Computed values

According to DFT (PBE), As4Cr4CsK [No. 12] (at 3 GPa) has a maximum first-shell bond length around arsenic of 2.483 Å and a volumetric strain of -5.077 %.
According to rSCAN, a sheet of GaTe (-0.75% uniaxial strain along a shortest lattice vector) has a VBM depth below vacuum of 5.61 eV.
At the DFT-LDA level, famatinite Cu3S4Sb [No. 121] (-1.5% biaxial strain in the (100) plane) shows a mean density of states in a window of roughly ±0.2 eV centred on EF of 0.255 states/eV per atom, an E(ε) − E(0) of 2.347 meV atom⁻¹ and an average in-plane stress (tensile positive) of -1.374 GPa.
According to GLLB-SC, C3GeO8 [No. 5] (+4.5% biaxial strain in the (001) plane, other dimensions held) has a calculated direct band gap of 6.917 eV.
According to HSE06@PBE, a sheet of GeS has a VBM depth below vacuum of 5.57 eV.
At the HSE06@PBE level, GeSi3 [Cm] (-3% biaxial strain in the (001) plane) shows a calculated band gap of 0.72 eV.
At the DFT (PBE) level, Cd3MgS6Zn2 [No. 156] (-1% biaxial strain in the (0001) plane) shows a calculated band gap of 1.44 eV.
According to DFT-LDA, Br3Cl3CrNi [No. 146] (remark: doubtful: it includes the strain energy of another functional's geometry) has an E_form of -0.88 eV atom⁻¹.
According to DFT (PBEsol), Ba2NbO6Sc [No. 123] has an E_form of -3.22 eV atom⁻¹.
According to DFT (PBEsol), hcp Al (-0.5% biaxial strain in the (0001) plane) has a lowest zone-center optical phonon frequency (negative if imaginary) of 138.3 cm⁻¹.
According to r2SCAN meta-GGA, Al10MoW [No. 149] has a unit-cell edge length a of 4.866 Å, a lattice constant c of 8.829 Å, a mass density of 5.041 g/cm³, an average nearest-neighbor distance of 2.735 Å, a distance from tungsten to the closest atom in its first coordination shell of 2.734 Å and a maximum first-shell bond length around tungsten of 2.809 Å.
At the DFT (PBE) level, CdInSn2 [No. 225] (remark: without LO-TO splitting) shows a maximum zone-center phonon frequency (no LO-TO splitting) of 81 cm⁻¹.